Computed values

When an oxygen divacancy (V(O)–V(O)) in hexagonal GeO2 is calculated with DFT-HSE06, the association energy for Fermi level at the conduction band minimum (> 0 is attractive) is 0.46 eV. When a pair made of La on the Zr site and La on the Zr site (La(Zr)–La(Zr)) in zircon-type ZrSiO4 is calculated with PBE0, the association energy for (La(Zr)–La(Zr))[2−] formed from La(Zr)[−] + La(Zr)[−] (> 0 is attractive) is -0.26 eV. We ran DFT-HSE06 on a pair made of C on the N site and a N-site vacancy (C(N)–V(N)) in hexagonal BN and found that its association energy for (C(N)–V(N))[+] formed from C(N)[0] + V(N)[+] (> 0 is attractive) is 0.27 eV. When a pair made of As on a lattice site and As on a lattice site (As(C)–As(C)) in diamond (C) is calculated with DFT-HSE06 (remark: As_C–As_C(-2) is lower with its parts further apart), the association energy for (As(C)–As(C))[2−] formed from As(C)[0] + As(C)[0] + 2 e⁻ (> 0 is attractive) is 1.16 eV. When a pair made of P on the S site and interstitial H (P(S)–H(i)) in molybdenite (MoS2) (P63/mmc) is calculated with DFT-HSE06, the association energy for Fermi level at the valence band maximum (> 0 is attractive) is 1.74 eV, the association energy for Fermi level in the middle of the gap (> 0 is attractive) is 1.74 eV and the association energy for Fermi level at the conduction band minimum (> 0 is attractive) is 1.13 eV. We ran DFT-r2SCAN on a pair made of Sn on the Ga site and an O-site vacancy (Sn(Ga)–V(O)) in monoclinic Ga2O3 (remark: Sn_Ga–v_O(+3) is lower with its parts further apart) and found that its association energy for (Sn(Ga)–V(O))[3+] formed from Sn(Ga)[+] + V(O)[2+] (> 0 is attractive) is -1.19 eV. When a pair made of Cl on the O site and La on the Al site (Cl(O)–La(Al)) in corundum (Al2O3) is calculated with DFT-HSE06, the association energy for (Cl(O)–La(Al))[2+] formed from Cl(O)[+] + La(Al)[+] (> 0 is attractive) is 0.48 eV and the association energy for (Cl(O)–La(Al))[+] formed from Cl(O)[+] + La(Al)[0] (> 0 is attractive) is 0.68 eV. We ran DFT-HSE06 on a pair made of an Al-site vacancy and interstitial H (V(Al)–H(i)) in rhombohedral LaAlO3 (remark: a level of v_Al–H_i may be missing) and found that its association energy for Fermi level in the middle of the gap (> 0 is attractive) is 2.22 eV. We ran DFT-r2SCAN on a pair made of N on the O site and Sr on the Zr site (N(O)–Sr(Zr)) in monoclinic ZrO2 (P21/c) (remark: N_O–Sr_Zr(0) is lower with its parts further apart) and found that its association energy for (N(O)–Sr(Zr))[0] formed from N(O)[2+] + Sr(Zr)[2−] (> 0 is attractive) is 1.35 eV.